First-principles data

amorphous InGaZnO4 quenched at 270 K/ps, In atom (bonded to 5 O; 3.71 Å from the defect) at an O vacancy (charge 0; the missing O was bonded to 2 In and 2 Zn; nearest metals In at 1.4 Å, Zn at 2.0 Å, Zn at 2.0 Å, Zn at 3.3 Å and Ga at 3.3 Å)
functional: r²SCAN
remark: such values missed their lab check, which had only other elements; a learned potential made the glass; the structure isn't a minimum in HSE06; includes a lasting rearrangement of the glass
nuclear quadrupole interaction constant C_Q(¹¹⁵In): -243 MHz
asymmetry η_Q of the quadrupole coupling tensor: 0.28

NiAl(110)/O-terminated α-quartz SiO2(0001) coincidence interface with Mn substituted on Ni sites, one solute atom per 1.74 nm², matched at 15:8 surface cells, rotated by 30°, SiO2 strained by 2.9% and 0.8%
functional: r²SCAN
remark: not checked against measurements; an idealized interface, with no sites tried inside the SiO2; the partner has distorted; the conductor would break within itself first; the fracture surfaces are metastable; the bare oxygen-rich face may have a lower form
free-surface segregation energy from a substitutional site in bulk NiAl (negative if bound), solute on the NiAl fracture surface: -2.03 eV

H-covered Si(001)-2×1, reaction H* + H* → H2(g) (recombinative desorption) at the two atoms of one dimer (Si-H and Sn-H), 2.36 nm² cell
functional: HSE06-D3(BJ)//r²SCAN+rVV10 with a ωB97M-V cluster correction
remark: r2SCAN+rVV10 missed its lab check on barriers; a higher saddle may lie on the way; the surface rearranged as it relaxed
forward reaction barrier, E_a,fwd: 2.08 eV
activation energy of the reverse reaction starting from the adsorbed products: 0.57 eV

amorphous form of AlOF, reaction Al* + 3 F* + SiBr4(g) → Al vacancy + AlF2Br(g) + SiFBr3(g) at a top Al atom (originally bonded to 4 F and 2 O), in a rebuilt form of the surface, 1.39 nm² cell
functional: ωB97M-V//r²SCAN+rVV10
remark: r2SCAN+rVV10 missed its lab check on which materials etch; one site of one small amorphous model
ΔE_rxn per atom removed (overall reaction): 5.07 eV

gas-phase dissociative electron attachment e⁻ + BMe2(O2CH) → BMe2⁻ + O2CH
functional: ωB97M-V//ωB97X-D3(BJ)
remark: not checked against measurements
thermodynamic threshold (T = 0 K): 5.74 eV

4H-CSi, substitutional O impurity at the C site (O_C), on the 2b site with 4 Si neighbours at a mean 1.88 Å
functional: HSE
remark: the host's gap may be too narrow
(2+/1+) double donor level above the valence band: 2.13 eV
(2+/1+) double donor level below the conduction band: 1.01 eV
(1+/0) donor level above the valence band: 2.50 eV
donor ionization energy (1+/0): 0.64 eV

amorphous indium-zinc oxide (5:1 In:Zn), O atom (bonded to 2 In and 2 Zn; 3.80 Å from the defect) at an O vacancy holding one H (charge +1; as H on metal; the missing O was bonded to 3 In and 1 Zn; nearest metals In at 2.0 Å, Zn at 2.5 Å, In at 2.6 Å, In at 2.8 Å and In at 3.0 Å)
functional: LAK on r²SCAN geometries
remark: such values missed their lab check; a learned potential made the glass
NQCC C_Q for ¹⁷O: -2.88 MHz

AlNi (space group Pm-3m, No. 221), free-standing 0.43 nm thick (100) film, 3 atomic layers, both faces Al-terminated
functional: RPBE on rescaled r²SCAN geometries
remark: this method missed its lab check on elements' work functions
electron work function: 4.08 eV

LiIr (space group P-6m2)
functional: LAK
remark: not checked against measurements
combined area of the spin-up and spin-down Fermi surfaces: 37.5 Å⁻²
⟨v_F⟩: 8.27 ×10⁵ m/s
density of states at the Fermi level: 0.565 states/(eV atom)

Si–O bond-breaking step in the wet etching of SiO2 (modeled by the Si(OSiH3)3-OH cluster) by aqueous HF with HCl, 3 further explicit waters, etchant at 1 mol/L, its parts already together, an alternative to the lowest path found, associative path
functional: LC-ωPBE-D3(BJ)/SMD//B3LYP-D4
remark: this method missed its lab check
Gibbs energy of activation at 25 °C taken as the largest increase from the reactants or any preceding minimum: 71.0 kJ mol⁻¹

amorphous In-Ga-Zn oxide (In:Ga:Zn = 10:1:1), O atom (of a hydroxyl; neighbours In at 2.12 Å (which has 6 O), In at 2.27 Å (5 O), In at 2.31 Å (6 O); H at 1.002 Å; 1.0 Å from the defect) at interstitial H (charge +1; as a hydroxyl; nearest metals In at 2.7 Å, In at 2.7 Å, In at 2.8 Å, In at 2.8 Å and In at 2.9 Å), 1 eV broadening, energy scale calibrated to ZnO's measured peak
functional: r²SCAN with half a core hole
remark: such values missed their lab check; a learned potential made the glass
O K-edge absorption onset at a cross section of 0.25 Mb: 532.92 eV
E_centroid (O K-edge XAS, 528–548 eV): 540.13 eV
O K-edge NEXAFS peak position (1st of 2): 534.4 eV
O K-edge photoabsorption peak location (no. 2 of 2): 541.0 eV

substrate-free ZrO2 film 5 cation layers thick, cut parallel to the (-111) plane of the monoclinic P21/c crystal, with 3 HCl taken up on each face per 44 Å² cell
functional: r²SCAN+rVV10
remark: not checked against measurements
mean bond distance for surface chlorine with 1 nearest-neighbour cation: 2.56 angstrom
average Bader charge q(Cl) at surface sites with 1 nearest-neighbour cation: -0.67 e
average bond length d_avg of surface Cl coordinated to 2 metal atoms: 2.57 angstrom
average Bader charge of surface Cl_2c: -0.65 e
average bond length d_avg of surface O coordinated to 3 metal atoms: 2.08 angstrom
average Bader charge of surface O_3c: -1.29 e

amorphous-phase Ga2O3, Ga atom (bonded to 5 O; 3.81 Å from the defect) at an O vacancy holding one H (charge -1; as H on metal; the missing O was bonded to 3 Ga; nearest metals Ga at 1.7 Å, Ga at 1.9 Å, Ga at 2.3 Å, Ga at 3.4 Å and Ga at 3.6 Å)
functional: r²SCAN
remark: not checked against measurements; a learned potential made the glass; metals trap two of the electrons, and in HSE06 such forms are almost never as stable as charge +1; without the cell's charged background, about 0.2 eV higher per unit of positive charge; with the core hole its sign may differ
initial-state Ga 1s core-level binding energy shift relative to the Ga average in the defect-free film: 0.15 eV
initial-state chemical shift of the Ga 1s XPS binding energy from the same atom's defect-free value: 0.07 eV

cluster of 5 Ir atoms on the clean β-Si3N4(0001) surface, lowest form found, unreacted with the surface
functional: rev-vdW-DF2
remark: the same calculation in r2SCAN+rVV10 missed its lab check; the surface is metastable, as it has a lower form; the flat form isn't level
average adatom–adatom binding energy per atom of the cluster, isolated-adatom reference (positive = attractive): 0.20 eV
detachment energy of one atom to an isolated adatom: 0.02 eV
E_form per atom (vs. bulk metal): 1.29 eV
per-atom atomization energy of the supported cluster, to free atoms and the bare surface: 6.42 eV
energy required to break up into separate 3- and 2-atom clusters on the surface: -1.09 eV

gas-phase dissociative ionization e⁻ + Ti(CH2SiMe3)Cl3 → TiCl3⁺ + CH2SiMe3 + 2 e⁻
functional: ωB97M-V//ωB97X-D3(BJ)
remark: not checked against measurements
thermodynamic threshold (T = 0 K): 11.44 eV

first intermediate in the aqueous cleavage of the Ge-O bond of Ge(OH)3-OGe(OH)3 (a cluster model of GeO2) by HF with H3O⁺, 3 further explicit waters, etchant at 1 mol/L, its parts already together, associative path; at this point: adduct
functional: ωB97M-V/SMD//B3LYP-D4
Wiberg bond index of the Ge–O bond to the leaving group: 0.68
intrinsic atomic orbital partial charge on the central germanium atom: 1.76 e
net atomic charge of the leaving O from IAO population analysis: -0.93 e
Wiberg bond index of the newly formed Ge–F bond: 0.41

process H2O + GeH(SiH3)3 → H2 + Ge(OH)(SiH3)3 in the aqueous phase, undissociated molecules at 1 mol/L in pure water, no explicit solvent
functional: DLPNO-CCSD(T)/CBS//B3LYP-D4 plus ωB97M-V/SMD solvation
remark: checked against only a few measurements
free-energy change ΔG from reactants to products at 25 °C: 21.6 kJ mol⁻¹

disordered RuO2 layer on Ru(0001), with 3.8 OH per nm² (a model of ruthenium's native oxide), reaction [C2H3O2]* + Hf(NMe2)4 → NMe2* + [C2H3O2]Hf(NMe2)3* (Hf(NMe2)4 = tetrakis(dimethylamido)hafnium) at a full inhibitor layer of acetic acid (bound by AcOH + OH* → C2H3O2* + H2O; 3.8 per nm²), 1.57 nm² cell, gas at 10 Pa
functional: transition-state theory on r²SCAN+rVV10
remark: not checked against measurements; from a constrained structure, not a true saddle; one patch of a glass that a learned potential made; other bonds change too; with estimated vibrations
Arrhenius activation energy for reaction from the adsorbed state (250 °C): 0.02 eV
log10(A / s⁻¹) for the reaction from the adsorbed state at 250 °C: 13.1
base-10 logarithm of the unimolecular rate constant from the adsorbed state in s⁻¹ at 250 °C: 12.9
log10 of the reverse rate constant in s⁻¹ at 250 °C: 10.7
log10 of forward reaction events per site per second at 250 °C, disregarding the reverse reaction: 4.1

the gas-phase dissociation iPr-amd → CH3CHNC(CH3)NCH(CH3)2 + CH3, parent molecule: the neutral radical of the N,N'-diisopropylacetamidinato ligand
functional: B2GP-PLYP-D3(BJ)//ωB97X-D3(BJ)
remark: not checked against measurements
BDE at 0 K: 0.87 eV

anatase TiO2 with 2 Ti replaced by Sn in a supercell of 8 formula units, one quasi-random cell, stress-free, space group C2/m, the ideal anatase cell's axes a ≤ b
functional: DFT-LDA
remark: the same calculation in r2SCAN+rVV10 missed its lab check
soft-mode frequency ω_s in the a direction: 139 1/cm
polar soft-mode frequency ω_SM along b: 54 1/cm
polar soft-mode frequency ω_SM along c: 323 1/cm
soft-mode fraction of the ionic dielectric constant along a: 0.46
proportion of the ionic dielectric response along b arising from the soft phonon: 0.12
fractional soft-mode contribution to ε_ion along c: 0.35

6-atom platinum cluster on the (111) surface of silver, lowest form found, unreacted with the surface
functional: GGA-PBEsol
remark: the same calculation in r2SCAN+rVV10 missed its lab check; a larger cell may hold a lower, longer shape; rests on an intact structure that is metastable against reacting with the surface
detachment energy of one atom to an isolated adatom: 1.81 eV

gaseous AlCl2(NCO), name: dichloro(isocyanato)aluminium
functional: r²SCAN-D4//ωB97X-D3(BJ)
remark: not checked against measurements
vertical ionisation energy (VIE): 10.69 eV
ionization energy (adiabatic): 10.66 eV
adiabatic electron affinity: 1.51 eV
anion vertical detachment energy: 2.76 eV

perovskite SrTiO3:Y,F (1 Y_Ti + 1 F_O per 4 f.u.), lowest arrangement found, stress-free, space group P1, pseudocubic axes a ≤ b ≤ c, single domain at 0 K and fixed strain
functional: r²SCAN+rVV10 with PBEsol's Born charges and ε∞
remark: this method missed its lab check; the cell is polar, so this may be a frozen ferroelectric's response; omits the quantum motion that keeps real SrTiO3 non-polar
secant permittivity along a between ±1 MV/cm: 104
field-induced polarization along a at 1 MV/cm (stiffer sense): 6.27 μC/cm²
stored energy density at 1 MV/cm along a (stiffer field polarity): 2.71 J/cm³
ΔP_a at E = 1 MV/cm (softer polarity): 11.90 μC/cm²
energy-storage density W at E = 1 MV/cm (E ∥ a, softer sense): 5.19 J/cm³

Si, Zn–Ge complex (Zn_Si–Ge_Si), charge -1, spin 1/2, about Cs symmetry, nucleus: Si with 3 Si at 2.33 to 2.36 Å and 1 Zn at 2.35 Å, 3.88 Å from the atom with the most spin, mean of 2 alike
functional: r²SCAN on HSE06 geometries
remark: sensitive to the k-mesh
Voronoi atomic spin population ρ: 0.032 electrons